Calculated properties

At the PBE level, ordered Ga$_{0.5}$Al$_{0.5}$As$_{0.25}$Sb$_{0.75}$ (space group R3m, rhombohedral) (remark: doubtful: it includes the strain energy of another functional's geometry) shows an energy of formation of -0.20 eV per atom.
At the PBEsol level, L10 FeNi (space group P4/mmm, tetragonal) (started as P4/mmm) shows a density of states within about 0.2 eV of the Fermi level of 0.646 states/eV per atom, a mean Fermi velocity of 4.471 10⁵ m/s, a spin polarisation near the Fermi level of -42.92 % and a largest spin moment on one atom of 2.625 μB. Measurements on Fe0.5Ni0.5 (alloy, Fm-3m) find an ordered moment of 2.6 μB (for Fe, neutron diffraction and magnetometry).